First-principles data

When the decomposition of surface-bound CH3CH2CH2C to surface-bound CH3CH2CHC and hydrogen adatom on Rh(100) is calculated with optB88-vdW//rev-vdW-DF2 (remark: the same calculation in rev-vdW-DF2 missed its lab check), the forward activation barrier from the adsorbed reactant is 0.66 eV.
When an O atom (bonded to 1 In and 2 Ga; 2.50 Å from the defect) at an O vacancy (charge +2; the missing O was bonded to 1 In and 2 Ga; nearest metals In at 1.9 Å, Ga at 2.2 Å, Ga at 2.7 Å, Ga at 3.4 Å and Ga at 3.5 Å) in In-Ga-Zn oxide (amorphous, 3:2:1 metal atomic ratio) is calculated with LAK on r2SCAN geometries (remark: such values missed their lab check; a learned potential made the glass; includes a lasting rearrangement of the glass), the oxygen-17 quadrupolar coupling C_Q is 4.69 MHz.